Zn-substituted cubic BN (F-43m) ([Zn] = 2.7×10²¹ cm⁻³, 3.12% of B sites), periodic array of neutral dopants, at the undoped r2SCAN lattice, no spin-orbit coupling
functional: HSE06 on r2SCAN geometries
remark: not checked against measurements; its carriers are neither clearly free nor bound; the valence band edge is ill-defined
ΔE on doping, lowest split VBM level (minority spin): -0.603 eV
VBM spectral weight in the lowest of its split levels (minority spin): 43 %
dopant-induced shift ΔE of the second-lowest sublevel of the minority-spin valence-band edge: 0.678 eV
spectral weight of the next-to-lowest minority-spin level formed by the splitting of the top of the valence band: 52 %

reaction Ir(EtCp)(cod)* → Ir(cod)* + (EtCp)* on Ir(211), cod: 1,5-cyclooctadiene
functional: harmonic transition-state theory on rev-vdW-DF2
remark: this method missed its lab check on barriers; an adsorbate's ring lies on the surface, and has nearly left its metal
log₁₀ of the forward rate constant k_f (s⁻¹) at 200 °C: 8.0
log₁₀ of the forward rate constant k_f (s⁻¹) at 300 °C: 9.0
log₁₀ of the forward rate constant k_f (s⁻¹) at 400 °C: 9.7

substitutional Co on the Ni site of the Σ9(221)[1-10] symmetric tilt grain boundary in CsCl-type NiAl, 1.35 solute atoms per nm²
functional: PBEsol
remark: a lower structure may exist; the solute's site lies off the boundary plane; the functionals differ on the solute's moment
Co solute magnetic moment: 0.00 Bohr magnetons

antipolar orthorhombic (Pbca) HfO2 with Ca on 3.12% of the cation sites, compensating vacancies on 1.56% of the O sites and uncompensated vacancies on 3.12% of the O sites, stress-free, one quasi-random Hf31CaO61 cell
functional: LDA
remark: not checked against measurements
energy referenced to the polar Pca21 structure: -15.5 meV per formula unit

the Σ3 (111)[1-10] symmetric tilt grain boundary in fcc Ag, pulled along its normal at 0 K with the lateral lattice held, 12-site bicrystal 2.9 Å across at its narrowest with boundaries 14 Å apart, 450 eV cutoff, strain counted from the clean bicrystal's length, tension positive
functional: PBEsol
normal stress at 0% strain: -0.6 GPa
normal stress at 3% strain: 4.2 GPa
normal stress at 6% strain: 8.1 GPa
normal stress at 9% strain: 11.0 GPa
normal stress at 12% strain: 13.3 GPa
normal stress at 15% strain: 14.8 GPa

a-In-Ga-O (cation ratio In:Ga = 1:2), O atom (bonded to 1 In and 2 Ga; 2.86 Å from the defect) at interstitial H (charge -1; as H on metal; nearest metals Ga at 1.6 Å, Ga at 2.2 Å, Ga at 2.6 Å, In at 2.8 Å and Ga at 3.1 Å)
functional: r²SCAN
remark: such values missed their lab check; a learned potential made the glass; usually not the lowest form at this charge
¹⁷O NMR quadrupolar coupling parameter C_Q: 4.21 MHz
asymmetry η_Q of the quadrupole coupling tensor: 0.36

gas-phase dissociative electron attachment e⁻ + RhCp(vtms)(CO) → Rh(vtms)(CO) + Cp⁻, vtms: vinyltrimethylsilane
functional: B2GP-PLYP-D3(BJ)//ωB97X-D3(BJ)
remark: not checked against measurements
thermochemical onset at 0 K: 2.06 eV

an O vacancy near the interface of Hf0.5Zr0.5O2/SiO2 on Si(001), 4.6 Å into the amorphous Hf0.5Zr0.5O2 from interface 2, the first interface of SiO2 with Hf0.5Zr0.5O2, at a site bonded to 2 Hf + 1 Zr
functional: TASK
remark: one site in one model; shallow levels aren't counted; a nearby site is lower; a lower state of another sort isn't counted; a lower structure may be missing
ground-state charge state in the p-type limit (E_F at the Si VBM): 2 e
charge state of lowest formation energy at the Si conduction band minimum: 0.00 e

surface reaction CH3CH2OH* → CH3CH2O* + H* on the (110) face of molybdenum with 1.1 preadsorbed C6H5CH3 per nm², 1.75 nm² cell
functional: harmonic transition-state theory on rev-vdW-DF2
remark: this method missed its lab check on clean surfaces' barriers; any barrier to entering the layer is left out
decadic logarithm of the reactive sticking coefficient at 300 °C in the absence of blocking by the layer: 0.0

Co (P63/mmc), (0001) cleavage with Cr replacing Co atoms at the fracture plane, 4.78 Cr per nm² or 1 per 4 primitive cells of the plane, neutral cell, cut between atomic planes 1.98 Å apart
functional: r2SCAN+rVV10 on rescaled PBEsol geometries
remark: not checked against measurements
change in the work of rigid separation from the pure host value, per chromium atom: -0.16 eV
σ_max of the rigid traction–separation curve (estimated at the PBEsol peak position): 34.5 GPa
peak traction change Δσ_max/σ_max,0 relative to the pure crystal (estimated at the PBEsol peak opening): -6.3 %

α-cristobalite SiO2(101) with a single-silanol surface concentration of 4.9 × 10¹⁴ cm⁻², reaction O-Zr(C5H5)(NMe2)2* + H2 → O-ZrH(C5H5)(NMe2)* + HNMe2 (co-reactant's ligand exchange; following O-H* + ZrCp(NMe2)3 → O-Zr(C5H5)(NMe2)2* + HNMe2; the grafted Zr is bonded to one O of the surface), 1.63 nm² cell
functional: rev-vdW-DF2//r2SCAN+rVV10
remark: r2SCAN+rVV10 missed its lab check on barriers
reaction barrier with respect to the adsorbed initial state: 1.03 eV
saddle-point energy relative to the reactant asymptote: 0.93 eV

the gas-phase protolysis Nb(CH3O)5 + N2H4 → Nb(NH2NH)(CH3O)4 + CH3OH
functional: transition-state theory with Eckart tunneling on PBE0-D3(BJ)//ωB97X-D3(BJ)
remark: the same calculation in ωB97M-V missed its lab check on rates
log10 of the high-pressure-limit rate constant (cm³ molecule⁻¹ s⁻¹) at 100 °C: -17.0
log10 of the high-pressure-limit rate constant (cm³ molecule⁻¹ s⁻¹) at 200 °C: -16.6
log10 of the high-pressure-limit rate constant (cm³ molecule⁻¹ s⁻¹) at 300 °C: -16.3
log10 of the high-pressure-limit rate constant (cm³ molecule⁻¹ s⁻¹) at 400 °C: -16.0

GaN(0001) with 75 % Cl coverage relative to top-layer Ga, reaction Ga(OCH3)* + Cl* + CH3OH(g) → Ga(OCH3)2* + HCl(g) at a top Ga atom (originally bonded to 3 N and 2 Cl), 1.05 nm² cell
functional: r2SCAN+rVV10
remark: not checked against measurements; a state may be metastable; the polar slab has an unscreened field
reaction energy of the ligand uptake step: 0.19 eV

4H-SiC (P63mc), B substitutional on Si paired with a Cl substitutional on C (B_{Si}–Cl_{C}), in its lowest form at each charge
functional: HSE06
remark: not checked against measurements
hydrostatic strain-induced shift in formation energy for charge state q = 0 at ΔV/V = -1.5%: 111 meV
hydrostatic strain-induced shift in formation energy for charge state q = 0 at ΔV/V = +1.5%: -114 meV
change in defect formation energy at -2% biaxial strain in the (001) plane for charge state 0: 323 meV
change in defect formation energy at +2% biaxial strain in the (001) plane for charge state 0: -422 meV
change in defect formation energy at -1% strain under uniaxial stress along [100] for charge state 0, most favorable orientation: 38 meV
change in defect formation energy at +1% strain under uniaxial stress along [100] for charge state 0, most favorable orientation: -116 meV

amorphous HfO2 with a surface OH density of 6.7 nm⁻², reaction O-H* + Si2Cl6 → O-Si(SiCl3)Cl2* + HCl (first ligand exchange; SiCl3 = trichlorosilyl), 1.19 nm² cell
functional: HSE06-D3(BJ)//r2SCAN+rVV10
remark: one patch of a glass that a learned potential made; other bonds change too
theoretical electronic gap of the thin slab model with its surface states following the reaction and release of any volatile product: 5.26 eV
post-reaction HOMO level of the slab relative to E_vac (any gaseous by-product removed): -6.76 eV
energy of the slab's lowest unoccupied state relative to the vacuum level after reaction and removal of any gas-phase product: -1.50 eV

gaseous Ga(NH2)(NHtBu)2⁺, doublet, cation of: amidobis(tert-butylamido)gallium
functional: ωB97X-D3(BJ)
Hirshfeld charge q(Ga): 0.61 e
Hirshfeld charge of the amido ligand: -0.10 e
least positive Hirshfeld charge on one tert-butylamido ligand: 0.00 e
most positive Hirshfeld charge on one tert-butylamido ligand: 0.49 e
integrated spin density on the Ga atom (Hirshfeld partitioning): 0.03
Hirshfeld spin population on the NH2 ligand: 0.01